Calculated properties

When ZnVO$_3$ (space group P$\bar{1}$) is calculated with r2SCAN+U, the ΔE$_f$ is -2.2 eV atom⁻¹.